First-principles data

| Compound | Space group | System | Method | Remark | Result |
|---|---|---|---|---|---|
| a-In–Ga–Zn–O with cation ratio In:Ga:Zn = 4:1:1 | - | O atom (neighbours Ga at 1.93 Å (which has 4 O), In at 2.11 Å (5 O), In at 2.13 Å (5 O), In at 2.24 Å (6 O)), defect-free quenched configuration #5 | LAK ΔSCF on r2SCAN geometries | not checked against measurements; a learned potential made the glass | ΔBE(O 1s) relative to the O mean in the defect-free film 0.93 eV |
| outward N diffusion at Mo(111) | - | 9.7 N/nm² adlayer (5/cell), weakest-bound atom, 2.15–4.3 Å deep → subsurface ≤ 2.15 Å deep, most stable site of each range, rest on the surface | RPBE on rescaled rev-vdW-DF2 geometries | not checked against measurements; the layer reconstructs the surface, and other reconstructions may be lower; a whole plane shifted sideways, so it may depend on the slab's size; the saddle leads to a state with another adatom moved | E_a (overall, without ZPE) 0.81 eV |
| amorphous SiO2 with a surface OH density of 4.1 nm⁻² | - | band of the Si-O stretch of O bonded to Hf and Si (one mode per cell) at the reacting site before the step O-H* + O-HfCl3* → (O)2HfCl2* + HCl (earlier: HfCl4 binds at O-H and loses Cl as HCl), 1.5 nm² supercell | rev-vdW-DF2 | not checked against measurements; one small patch, and a learned potential made the glass | per-cell infrared absorption intensity for light polarized normal to the surface 320 km/mol |
| palladium silicide | P-62m, No. 189 | He_i defect, in a 1 bar helium atmosphere, barring compound formation | RPBE on rescaled r2SCAN geometries | not checked against measurements | common logarithm of the equilibrium He-to-host atom ratio in solid solution at 100 °C -37.6; common logarithm of the equilibrium He-to-host atom ratio in solid solution at 400 °C -23.8; common logarithm of the equilibrium He-to-host atom ratio in solid solution at 800 °C -17.4 |